[r2SCAN] scandium(III) selenide [P-31c]: V_zz(Se) = -4.06 ×10²¹ V/m², EFG asymmetry parameter η at the Se site = 0.76
[r2SCAN] AgMg5Ca6 [Cmmm]: V_zz(Ag) = -1.53 ×10²¹ V/m², EFG asymmetry parameter η at the Ag site = 0.88
[r2SCAN+U] MnMg2SbO6 [P21/m]: V_zz(Mn) = -2.56 ×10²¹ V/m², EFG asymmetry parameter η at the Mn site = 0.47, modulus of the manganese nuclear quadrupole coupling e²Qq/h = 20.4 MHz, highest NQR transition frequency for Mn = 5.89 MHz, V_zz(Sb) = 15.6 ×10²¹ V/m², EFG asymmetry parameter η at the Sb site = 0.61
[r2SCAN] SnRh2LaSb [P4/nmm]: V_zz(Sb) = -4.11 ×10²¹ V/m², EFG asymmetry parameter η at the Sb site = 0.00, modulus of the antimony nuclear quadrupole coupling e²Qq/h = 54.0 MHz, highest NQR transition frequency for Sb = 16.2 MHz
[r2SCAN+rVV10] Tl6Hg3SeS2 [C2/m]: V_zz(Se) = -5.10 ×10²¹ V/m², EFG asymmetry parameter η at the Se site = 0.38, V_zz(S) = -2.08 ×10²¹ V/m², EFG asymmetry parameter η at the S site = 0.06, modulus of the sulfur nuclear quadrupole coupling e²Qq/h = 3.49 MHz, highest NQR transition frequency for S = 1.74 MHz
[r2SCAN+rVV10] TiTlLi3Se4 [P-43m]: V_zz(Li) = -0.059 ×10²¹ V/m², EFG asymmetry parameter η at the Li site = 0.00, modulus of the lithium nuclear quadrupole coupling e²Qq/h = 0.057 MHz, highest NQR transition frequency for Li = 0.029 MHz, V_zz(Tl) = 0.00 ×10²¹ V/m², V_zz(Ti) = 0.00 ×10²¹ V/m²
[r2SCAN] Ca2Rb3Cl2F5 [I4/mmm]: V_zz(Ca) = 0.99 ×10²¹ V/m², EFG asymmetry parameter η at the Ca site = 0.00, modulus of the calcium nuclear quadrupole coupling e²Qq/h = 0.976 MHz, highest NQR transition frequency for Ca = 0.209 MHz, V_zz(Cl) = 1.70 ×10²¹ V/m², EFG asymmetry parameter η at the Cl site = 0.00
[r2SCAN] Sn2LiF5 [Cc]: V_zz(Li) = -0.089 ×10²¹ V/m², EFG asymmetry parameter η at the Li site = 0.21, modulus of the lithium nuclear quadrupole coupling e²Qq/h = 0.087 MHz, highest NQR transition frequency for Li = 0.044 MHz